Calculated properties

Q: What does PBE give for Cd2SeTe (space group #160)?
A: The mean atomic volume is 33.1 Å³ per atom.

Q: What does PBE give for PtAuIn4 (space group #166)?
A: The mean atomic volume is 23.8 Å³ per atom.